Within r²SCAN+U, Mg1 Mn3 O7 (R3̄) (at 600 kelvin) is found to have a lattice thermal conductivity of 15 W/(m K), an isotopically pure lattice thermal conductivity of 15 W/(m K), a lattice thermal conductivity in 100 nm grains of 9.5 W/(m K), a lattice thermal diffusivity of 4.4 mm²/s, an isochoric heat capacity of 3.45 MJ/(m³ K) and a heat capacity weighted anharmonic linewidth percent of frequency of 1.5.

Bi2 Hf1 Ni4 Sb2 Zr2 (I4̄2m) (at 300 kelvin) was studied in r²SCAN, where its lattice thermal conductivity equals 6.7 W/(m K), its isotopically pure lattice thermal conductivity equals 6.8 W/(m K), its lattice thermal conductivity in 100 nm grains equals 3.9 W/(m K), its lattice thermal diffusivity equals 3.5 mm²/s, its isochoric heat capacity equals 1.90 MJ/(m³ K) and its heat capacity weighted anharmonic linewidth percent of frequency equals 0.62.

Within r²SCAN, ordered Mg₀.₅Zn₀.₅O (Pna2₁) (at 300 kelvin) is found to have a lattice thermal conductivity of 25 W/(m K), an isotopically pure lattice thermal conductivity of 27 W/(m K), a lattice thermal conductivity in 100 nm grains of 11 W/(m K), a lattice thermal diffusivity of 9.5 mm²/s, an isochoric heat capacity of 2.68 MJ/(m³ K) and a heat capacity weighted anharmonic linewidth percent of frequency of 0.87.

Within r²SCAN+U, Mg2 Mo1 O6 Ta1 (R3) (at 300 kelvin) is found to have a lattice thermal conductivity of 9.1 W/(m K), an isotopically pure lattice thermal conductivity of 9.1 W/(m K), a lattice thermal conductivity in 100 nm grains of 5.0 W/(m K), a lattice thermal diffusivity of 3.2 mm²/s, an isochoric heat capacity of 2.81 MJ/(m³ K) and a heat capacity weighted anharmonic linewidth percent of frequency of 1.6.

matlockite-type praseodymium oxychloride (at 300 kelvin) was studied in r²SCAN, where its lattice thermal conductivity (a) equals 7.7 W/(m K), its lattice thermal conductivity (b) equals 7.7 W/(m K) and its lattice thermal conductivity (c) equals 2.2 W/(m K).

Cu4 Fe1 Ge2 S7 (C2) (at 300 kelvin) was studied in r²SCAN, where its lattice thermal conductivity (a) equals 7.4 W/(m K), its lattice thermal conductivity (b) equals 7.0 W/(m K) and its lattice thermal conductivity (c) equals 7.2 W/(m K).

Within r²SCAN+U, Ca2 Fe2 O7 (Imma) (at 300 kelvin) is found to have a lattice thermal conductivity of 3.1 W/(m K), an isotopically pure lattice thermal conductivity of 3.1 W/(m K), a lattice thermal conductivity in 100 nm grains of 2.5 W/(m K), a lattice thermal diffusivity of 1.1 mm²/s, an isochoric heat capacity of 2.95 MJ/(m³ K) and a heat capacity weighted anharmonic linewidth percent of frequency of 3.8.

Within r²SCAN, LiNbO2 (R3m) (at 600 K) is found to have a lattice thermal conductivity of 8.5 W/(m K), an isotopically pure lattice thermal conductivity of 8.5 W/(m K), a lattice thermal conductivity in 100 nm grains of 7.1 W/(m K), a lattice thermal diffusivity of 2.1 mm²/s, an isochoric heat capacity of 3.98 MJ/(m³ K) and a heat capacity weighted anharmonic linewidth percent of frequency of 5.7.

Cu1 La3 O6 (P2/m) (at 600 kelvin) was studied in r²SCAN, where its lattice thermal conductivity (a) equals 3.2 W/(m K), its lattice thermal conductivity (b) equals 3.3 W/(m K) and its lattice thermal conductivity (c) equals 2.9 W/(m K).

Fe1 Rb1 S2 (C2/c) (at 600 kelvin) was studied in r²SCAN+rVV10, where its lattice thermal conductivity (a) equals 0.75 W/(m K), its lattice thermal conductivity (b) equals 0.44 W/(m K) and its lattice thermal conductivity (c) equals 2.0 W/(m K).

As2 Mo2 O12 Sr1 (P2₁/c) (at 300 kelvin) was studied in r²SCAN, where its lattice thermal conductivity equals 1.6 W/(m K), its isotopically pure lattice thermal conductivity equals 1.6 W/(m K), its lattice thermal conductivity in 100 nm grains equals 1.4 W/(m K), its lattice thermal diffusivity equals 0.73 mm²/s, its isochoric heat capacity equals 2.13 MJ/(m³ K) and its heat capacity weighted anharmonic linewidth percent of frequency equals 2.6.

Mg14 Mn1 O16 Zn1 (Pmmm) (at 600 kelvin) was studied in r²SCAN+U, where its lattice thermal conductivity (a) equals 12 W/(m K), its lattice thermal conductivity (b) equals 12 W/(m K) and its lattice thermal conductivity (c) equals 11 W/(m K).

molybdenum dioxide (R3m) (at 600 kelvin) was studied in r²SCAN+U+rVV10, where its lattice thermal conductivity equals 59 W/(m K), its isotopically pure lattice thermal conductivity equals 63 W/(m K), its lattice thermal conductivity in 100 nm grains equals 32 W/(m K), its lattice thermal diffusivity equals 18 mm²/s, its isochoric heat capacity equals 3.32 MJ/(m³ K) and its heat capacity weighted anharmonic linewidth percent of frequency equals 0.94.

Within r²SCAN, rubidium hexatitanate (C2/m) (at 300 kelvin) is found to have a lattice thermal conductivity of 4.1 W/(m K), an isotopically pure lattice thermal conductivity of 4.2 W/(m K), a lattice thermal conductivity in 100 nm grains of 3.2 W/(m K), a lattice thermal diffusivity of 1.7 mm²/s, an isochoric heat capacity of 2.42 MJ/(m³ K) and a heat capacity weighted anharmonic linewidth percent of frequency of 2.9.

Within r²SCAN+U+rVV10, Cl6 Cr1 In1 (C2) (at 300 kelvin) is found to have a lattice thermal conductivity (a) of 4.5 W/(m K), a lattice thermal conductivity (b) of 4.3 W/(m K) and a lattice thermal conductivity (c) of 1.3 W/(m K).

Within r²SCAN+rVV10, CuSbS3 (R-3) (at 300 K) is found to have a lattice thermal conductivity of 12 W/(m K), an isotopically pure lattice thermal conductivity of 13 W/(m K), a lattice thermal conductivity in 100 nm grains of 5.6 W/(m K), a lattice thermal diffusivity of 6.9 mm²/s, an isochoric heat capacity of 1.81 MJ/(m³ K) and a heat capacity weighted anharmonic linewidth percent of frequency of 1.2.

defect chalcopyrite ZnGa2Se4 (I-4) (at 600 K) was studied in r²SCAN, where its lattice thermal conductivity equals 4.1 W/(m K), its isotopically pure lattice thermal conductivity equals 4.2 W/(m K), its lattice thermal conductivity in 100 nm grains equals 2.5 W/(m K), its lattice thermal diffusivity equals 2.4 mm²/s, its isochoric heat capacity equals 1.69 MJ/(m³ K) and its heat capacity weighted anharmonic linewidth percent of frequency equals 1.8.

Within r²SCAN+rVV10, Ba2 Ge1 S10 Sb4 (P4₂/mbc) (at 300 kelvin) is found to have a lattice thermal conductivity (a) of 0.56 W/(m K), a lattice thermal conductivity (b) of 0.56 W/(m K) and a lattice thermal conductivity (c) of 0.69 W/(m K).

Ba1 La2 S4 (Pnma) (at 600 kelvin) was studied in r²SCAN+rVV10, where its lattice thermal conductivity (a) equals 0.85 W/(m K), its lattice thermal conductivity (b) equals 1.5 W/(m K) and its lattice thermal conductivity (c) equals 0.90 W/(m K).

Be1 Ce3 Cr1 S7 (P6₃) (at 600 kelvin) was studied in r²SCAN, where its lattice thermal conductivity equals 1.3 W/(m K), its isotopically pure lattice thermal conductivity equals 1.3 W/(m K), its lattice thermal conductivity in 100 nm grains equals 1.0 W/(m K), its lattice thermal diffusivity equals 0.71 mm²/s, its isochoric heat capacity equals 1.85 MJ/(m³ K) and its heat capacity weighted anharmonic linewidth percent of frequency equals 3.4.

Y2O2(O2) (C2/m) (at 300 K) was studied in r²SCAN, where its lattice thermal conductivity equals 17 W/(m K), its isotopically pure lattice thermal conductivity equals 17 W/(m K), its lattice thermal conductivity in 100 nm grains equals 11 W/(m K), its lattice thermal diffusivity equals 6.9 mm²/s, its isochoric heat capacity equals 2.54 MJ/(m³ K) and its heat capacity weighted anharmonic linewidth percent of frequency equals 1.2.

Within r²SCAN, CaMg6ZnO8 (P4/mmm) (at 600 K) is found to have a lattice thermal conductivity (a) of 5.2 W/(m K), a lattice thermal conductivity (b) of 5.2 W/(m K) and a lattice thermal conductivity (c) of 3.9 W/(m K).

Mn7SiO12 (I41/acd) (at 300 K) was studied in r²SCAN+U, where its lattice thermal conductivity (a) equals 3.0 W/(m K), its lattice thermal conductivity (b) equals 3.0 W/(m K) and its lattice thermal conductivity (c) equals 3.5 W/(m K).

Within r²SCAN+rVV10, Cd1 Se1 Te1 Zn1 (Cc) (at 300 kelvin) is found to have a lattice thermal conductivity (a) of 4.8 W/(m K), a lattice thermal conductivity (b) of 4.7 W/(m K) and a lattice thermal conductivity (c) of 4.9 W/(m K).

Within r²SCAN+rVV10, S2 Se2 Sn3 (C2/m) (at 300 kelvin) is found to have a lattice thermal conductivity of 2.2 W/(m K), an isotopically pure lattice thermal conductivity of 2.2 W/(m K), a lattice thermal conductivity in 100 nm grains of 1.6 W/(m K), a lattice thermal diffusivity of 1.5 mm²/s, an isochoric heat capacity of 1.41 MJ/(m³ K) and a heat capacity weighted anharmonic linewidth percent of frequency of 2.0.

Within r²SCAN+rVV10, In2TeSe (P-6m2) (at 300 K) is found to have a lattice thermal conductivity (a) of 7.7 W/(m K), a lattice thermal conductivity (b) of 7.7 W/(m K) and a lattice thermal conductivity (c) of 0.67 W/(m K).

Within r²SCAN, ordoñezite (zinc antimonate) (at 300 kelvin) is found to have a lattice thermal conductivity of 19 W/(m K), an isotopically pure lattice thermal conductivity of 20 W/(m K), a lattice thermal conductivity in 100 nm grains of 11 W/(m K), a lattice thermal diffusivity of 7.1 mm²/s, an isochoric heat capacity of 2.70 MJ/(m³ K) and a heat capacity weighted anharmonic linewidth percent of frequency of 1.1.

PrSbO4 (P21/c) (at 600 K) was studied in r²SCAN, where its lattice thermal conductivity equals 2.1 W/(m K), its isotopically pure lattice thermal conductivity equals 2.1 W/(m K), its lattice thermal conductivity in 100 nm grains equals 1.8 W/(m K), its lattice thermal diffusivity equals 0.76 mm²/s, its isochoric heat capacity equals 2.84 MJ/(m³ K) and its heat capacity weighted anharmonic linewidth percent of frequency equals 4.9.

calcium bismuthide (P3̄m1) (at 600 kelvin) was studied in r²SCAN+rVV10, where its lattice thermal conductivity equals 0.99 W/(m K), its isotopically pure lattice thermal conductivity equals 0.99 W/(m K), its lattice thermal conductivity in 100 nm grains equals 0.77 W/(m K), its lattice thermal diffusivity equals 0.84 mm²/s, its isochoric heat capacity equals 1.17 MJ/(m³ K) and its heat capacity weighted anharmonic linewidth percent of frequency equals 7.9.

Within r²SCAN+rVV10, Cu1 In1 Se4 Sn1 (I4̄) (at 600 kelvin) is found to have a lattice thermal conductivity (a) of 1.6 W/(m K), a lattice thermal conductivity (b) of 1.6 W/(m K) and a lattice thermal conductivity (c) of 2.2 W/(m K).

Within r²SCAN, rock-salt terbium nitride (at 600 kelvin) is found to have a lattice thermal conductivity of 7.4 W/(m K), an isotopically pure lattice thermal conductivity of 7.5 W/(m K), a lattice thermal conductivity in 100 nm grains of 6.2 W/(m K), a lattice thermal diffusivity of 2.8 mm²/s, an isochoric heat capacity of 2.65 MJ/(m³ K) and a heat capacity weighted anharmonic linewidth percent of frequency of 4.6.

orthorhombic zinc silicon nitride (Pna2₁) (at 300 kelvin) was studied in r²SCAN, where its lattice thermal conductivity equals 54 W/(m K), its isotopically pure lattice thermal conductivity equals 56 W/(m K), its lattice thermal conductivity in 100 nm grains equals 10 W/(m K), its lattice thermal diffusivity equals 21 mm²/s, its isochoric heat capacity equals 2.55 MJ/(m³ K) and its heat capacity weighted anharmonic linewidth percent of frequency equals 0.75.